DFT results

When a monoclinic Y2Si2O7(110)/cubic AlSb(110) heterostructure is calculated with r2SCAN+rVV10 with HSE06 band edges, the valence offset (film less substrate) is -4.07 eV and the conduction offset (film less substrate) is 0.993 eV.
We ran r2SCAN+rVV10 with HSE06 band edges on a ZrSeS/Bi2Te2S van der Waals heterostructure (remark: this method failed a lab check: barrier for holes) and found that its hole barrier from the lower sheet into the upper is 0.505 eV.
We ran r2SCAN+rVV10 with HSE06 band edges on a cubic LiCl(100)/cubic BaSe(100) heterostructure and found that its valence offset (film less substrate) is -2.31 eV and its conduction offset (film less substrate) is 2.92 eV.
When Pd(001) deposited on Hf-terminated SrHfO3(101) (orthorhombic perovskite type) is calculated with r2SCAN+rVV10 (remark: this method failed a lab check: a work of adhesion's change between two substrates), the work of separation is 1.60 J/m², the work of adhesion (at most twice the metal's surface energy) is 1.60 J/m² and the contact angle is 104 degrees.
When tetragonal Cu2HgGeS4(001)/trigonal SrSb2O6(10-12) is calculated with r2SCAN+rVV10, the work of separation is 0.713 J/m², the shortest distance across is 1.93 Å and the interface dipole is -0.338 eV.
We ran r2SCAN meta-GGA on Zn3TeS2 (space group Cc) and found that its formation energy is -0.81 eV/atom.
We ran r2SCAN+rVV10 on Fm-3m Pt(111) on P63mc BeO(0001)B, fit 3 and found that its shortest distance across is 2.39 Å and its interface dipole is 2.11 eV.
When a SnS/PbI2 van der Waals heterostructure is calculated with r2SCAN+rVV10, the binding energy is 12.2 meV/Å², the spacing is 3.56 Å and the interface dipole is 0.0712 eV.